[r2SCAN meta-GGA] CuCo3N in No. 221 (remark: without LO-TO splitting): ω_max(Γ) = 672 cm-1
[r2SCAN meta-GGA] K2IrCl5·H2O in Pnma (remark: without LO-TO splitting): ω_max(Γ) = 3434 cm-1
[r²SCAN+rVV10] CaGeTe2 in No. 6 (remark: without LO-TO splitting): ω_max(Γ) = 192 cm-1
[r2SCAN meta-GGA] BaYGe4N7 in P63mc (remark: without LO-TO splitting): ω_max(Γ) = 857 cm-1
[r²SCAN+rVV10] InSnAsSe in P3m1 (remark: without LO-TO splitting): ω_max(Γ) = 232 cm-1
[r²SCAN+U] MnLa2O6 in No. 15 (remark: without LO-TO splitting): ω_max(Γ) = 908 cm-1
[r2SCAN meta-GGA] La2SeSF2 in No. 99 (remark: without LO-TO splitting): ω_max(Γ) = 318 cm-1
[r2SCAN meta-GGA] InBiF4 in No. 141 (remark: has imaginary modes; without LO-TO splitting): ω_max(Γ) = 393 cm-1
[r2SCAN meta-GGA] GaLiS2 in No. 33 (remark: without LO-TO splitting): ω_max(Γ) = 401 cm-1
[r2SCAN meta-GGA] Sn4OF6 in No. 19 (remark: without LO-TO splitting): ω_max(Γ) = 617 cm-1
[r2SCAN meta-GGA] UCa2Li3Se6 in No. 12 (remark: without LO-TO splitting): ω_max(Γ) = 267 cm-1
[r2SCAN meta-GGA] KSi2N3 in No. 36 (remark: without LO-TO splitting): ω_max(Γ) = 1150 cm-1